Calculated properties

- monoclinic ScInSi2O7 (C2): rSCAN theoretical bandgap energy 4.0 eV